Ba3SnS4 in Pmm2 was studied in r2SCAN and r2SCAN+rVV10, where its ε_inf equals 6.11, its lattice contribution to the static dielectric constant equals 25.1, its real part of the refractive index equals 2.47, its birefringence equals 0.233, its sub-gap reflectivity R equals 0.180 and its electronic dipole polarizability equals 37.0 Å³ per formula unit.
Within HSE06 hybrid DFT, CaCuF₆ in P-1, triclinic is found to have an ε_inf of 3.25, a real part of the refractive index of 1.80, a birefringence of 0.249, a sub-gap reflectivity R of 0.082 and an electronic dipole polarizability of 10.3 Å³ per formula unit.
ZnSe2O5 in C2/c was studied in HSE06 hybrid DFT, where its ε_inf equals 3.56, its real part of the refractive index equals 1.89, its birefringence equals 0.254, its sub-gap reflectivity R equals 0.094 and its electronic dipole polarizability equals 11.8 Å³ per formula unit.
Within r2SCAN and r2SCAN+rVV10, Sr₂P₂Se₆ in P2₁/c, monoclinic is found to have an ε_inf of 5.77, a lattice contribution to the static dielectric constant of 3.47, a real part of the refractive index of 2.40, a birefringence of 0.055, a sub-gap reflectivity R of 0.170 and an electronic dipole polarizability of 39.1 Å³ per formula unit.
Within r2SCAN and r2SCAN+rVV10, KPrTe4 in P4/nbm is found to have an ε_inf of 8.83, a lattice contribution to the static dielectric constant of 2.91, a real part of the refractive index of 2.97, a birefringence of 1.113, a sub-gap reflectivity R of 0.246 and an electronic dipole polarizability of 36.2 Å³ per formula unit.
Within HSE06 hybrid DFT, BaSr2CrF8 in P-1 is found to have an ε_inf of 2.19, a real part of the refractive index of 1.48, a birefringence of 0.018, a sub-gap reflectivity R of 0.037 and an electronic dipole polarizability of 13.4 Å³ per formula unit.
NdS₂ in P2₁/c, monoclinic was studied in HSE06 hybrid DFT, where its ε_inf equals 7.54, its real part of the refractive index equals 2.75, its birefringence equals 0.279, its sub-gap reflectivity R equals 0.217 and its electronic dipole polarizability equals 10.9 Å³ per formula unit.
Within HSE06 hybrid DFT, LiAlAs₂O₇ in C2, monoclinic is found to have an ε_inf of 2.98, a real part of the refractive index of 1.73, a birefringence of 0.019, a sub-gap reflectivity R of 0.071 and an electronic dipole polarizability of 11.3 Å³ per formula unit.
MgCd2O3 in Cc was studied in r2SCAN meta-GGA, where its ε_inf equals 4.46, its lattice contribution to the static dielectric constant equals 4.25, its real part of the refractive index equals 2.11, its birefringence equals 0.015, its sub-gap reflectivity R equals 0.128 and its electronic dipole polarizability equals 11.2 Å³ per formula unit.
KZn₄Sb₃O₁₂ in R3, rhombohedral was studied in HSE06 hybrid DFT, where its ε_inf equals 3.50, its real part of the refractive index equals 1.87, its birefringence equals 0.019, its sub-gap reflectivity R equals 0.092 and its electronic dipole polarizability equals 27.2 Å³ per formula unit.
Within HSE06 hybrid DFT, Al₂GeS₄ in Cccm, orthorhombic is found to have an ε_inf of 7.24, a real part of the refractive index of 2.69, a birefringence of 0.226, a sub-gap reflectivity R of 0.210 and an electronic dipole polarizability of 23.6 Å³ per formula unit.
BaPtF6 in R-3m was studied in HSE06 hybrid DFT, where its ε_inf equals 2.58, its real part of the refractive index equals 1.61, its birefringence equals 0.072, its sub-gap reflectivity R equals 0.054 and its electronic dipole polarizability equals 9.67 Å³ per formula unit.
Sn₂SeS in P2₁/m, monoclinic was studied in HSE06 hybrid DFT, where its ε_inf equals 13.3, its real part of the refractive index equals 3.65, its birefringence equals 0.243, its sub-gap reflectivity R equals 0.325 and its electronic dipole polarizability equals 19.9 Å³ per formula unit.
K2SO3 in P-3m1 was studied in HSE06 hybrid DFT, where its ε_inf equals 2.34, its real part of the refractive index equals 1.53, its birefringence equals 0.036, its sub-gap reflectivity R equals 0.044 and its electronic dipole polarizability equals 7.84 Å³ per formula unit.
Within HSE06 hybrid DFT, LaRuSbO6 in P312 is found to have an ε_inf of 4.33, a real part of the refractive index of 2.08, a birefringence of 0.213, a sub-gap reflectivity R of 0.123 and an electronic dipole polarizability of 15.7 Å³ per formula unit.
ordered inverse spinel Mg₂SnO₄ in P4₁22, tetragonal was studied in HSE06 hybrid DFT, where its ε_inf equals 3.16, its real part of the refractive index equals 1.78, its birefringence equals 0.001, its sub-gap reflectivity R equals 0.078 and its electronic dipole polarizability equals 8.05 Å³ per formula unit.
Within HSE06 hybrid DFT, Mg₃B₇O₁₃F boracite is found to have an ε_inf of 2.53, a real part of the refractive index of 1.59, a birefringence of 0.026, a sub-gap reflectivity R of 0.052 and an electronic dipole polarizability of 17.6 Å³ per formula unit.
benitoite-type BaZrSi₃O₉ was studied in r2SCAN meta-GGA, where its ε_inf equals 2.86, its lattice contribution to the static dielectric constant equals 6.03, its real part of the refractive index equals 1.69, its birefringence equals 0.009, its sub-gap reflectivity R equals 0.066 and its electronic dipole polarizability equals 18.3 Å³ per formula unit. In the lab, BaZrSi3O9 (P-6c2) shows a refractive index of 1.685 (bazirite, at 589 nm, along c, synthetic).
Within r2SCAN+U and HSE06, MgVF₆ in P-1, triclinic is found to have an ε_inf of 2.25, a lattice contribution to the static dielectric constant of 3.89, a real part of the refractive index of 1.50, a birefringence of 0.012, a sub-gap reflectivity R of 0.040 and an electronic dipole polarizability of 7.03 Å³ per formula unit.
Hf2N2S in P-3m1 was studied in r2SCAN meta-GGA, where its ε_inf equals 7.92, its lattice contribution to the static dielectric constant equals 14.8, its real part of the refractive index equals 2.81, its birefringence equals 0.023, its sub-gap reflectivity R equals 0.226 and its electronic dipole polarizability equals 11.9 Å³ per formula unit.
Ba2SnS3F2 in Pnma was studied in HSE06 hybrid DFT, where its ε_inf equals 3.94, its real part of the refractive index equals 1.98, its birefringence equals 0.100, its sub-gap reflectivity R equals 0.109 and its electronic dipole polarizability equals 22.7 Å³ per formula unit.
Within r2SCAN meta-GGA, Ca₄Ta₆O₁₉ in I23, cubic is found to have an ε_inf of 4.09, a lattice contribution to the static dielectric constant of 32.8, a real part of the refractive index of 2.02, a birefringence of 0.000, a sub-gap reflectivity R of 0.115 and an electronic dipole polarizability of 48.1 Å³ per formula unit.
Within r2SCAN meta-GGA, LiLa(CN₂)₂ in P2₁/m, monoclinic is found to have an ε_inf of 4.02, a lattice contribution to the static dielectric constant of 7.09, a real part of the refractive index of 2.00, a birefringence of 0.382, a sub-gap reflectivity R of 0.112 and an electronic dipole polarizability of 12.2 Å³ per formula unit.
SiS2-type BeI₂ was studied in r2SCAN and r2SCAN+rVV10, where its ε_inf equals 3.67, its lattice contribution to the static dielectric constant equals 1.04, its real part of the refractive index equals 1.92, its birefringence equals 0.129, its sub-gap reflectivity R equals 0.099 and its electronic dipole polarizability equals 11.5 Å³ per formula unit. As measured, it has a refractive index of 1.954 (orthorhombic, at 589 nm, middle principal value).
MgCdSi₂P₄ in I-4, tetragonal was studied in r2SCAN meta-GGA, where its ε_inf equals 8.65, its lattice contribution to the static dielectric constant equals 2.39, its real part of the refractive index equals 2.94, its birefringence equals 0.012, its sub-gap reflectivity R equals 0.243 and its electronic dipole polarizability equals 28.9 Å³ per formula unit.
KSCN in Pbcm was studied in HSE06 hybrid DFT, where its ε_inf equals 2.73, its real part of the refractive index equals 1.65, its birefringence equals 0.217, its sub-gap reflectivity R equals 0.060 and its electronic dipole polarizability equals 7.31 Å³ per formula unit. Measurements on it find a refractive index of 1.66 (at 589 nm).
pyrochlore Y₂V₂O₇ was studied in HSE06 hybrid DFT, where its ε_inf equals 5.48, its real part of the refractive index equals 2.34, its birefringence equals 0.000, its sub-gap reflectivity R equals 0.161 and its electronic dipole polarizability equals 17.9 Å³ per formula unit.
α-Bi2O3 in P21/c was studied in r2SCAN meta-GGA, where its ε_inf equals 5.92, its lattice contribution to the static dielectric constant equals 25.9, its real part of the refractive index equals 2.43, its birefringence equals 0.161, its sub-gap reflectivity R equals 0.174 and its electronic dipole polarizability equals 12.4 Å³ per formula unit. Experiment gives Bi2O3 (P21/c) a refractive index of 2.42 (α (bismite), at 589 nm).
Ba₄Au₂AsP in P2/m, monoclinic was studied in HSE06 hybrid DFT, where its ε_inf equals 8.90, its real part of the refractive index equals 2.98, its birefringence equals 0.146, its sub-gap reflectivity R equals 0.248 and its electronic dipole polarizability equals 50.4 Å³ per formula unit.
Within HSE06 hybrid DFT, pharmacolite (CaHAsO₄·2H₂O) is found to have an ε_inf of 2.53, a real part of the refractive index of 1.59, a birefringence of 0.017, a sub-gap reflectivity R of 0.052 and an electronic dipole polarizability of 10.2 Å³ per formula unit. In the lab, it shows a refractive index of 1.589 (pharmacolite, at 589 nm, single listed value).
Within PBEsol+U, La2MgRhO6 in P21/c is found to have an ε_inf of 7.77, a lattice contribution to the static dielectric constant of 15.4, a real part of the refractive index of 2.79, a birefringence of 0.299, a sub-gap reflectivity R of 0.223 and an electronic dipole polarizability of 20.1 Å³ per formula unit.
CaP₄ in P2₁/c, monoclinic was studied in HSE06 hybrid DFT, where its ε_inf equals 7.32, its real part of the refractive index equals 2.71, its birefringence equals 0.421, its sub-gap reflectivity R equals 0.212 and its electronic dipole polarizability equals 18.8 Å³ per formula unit.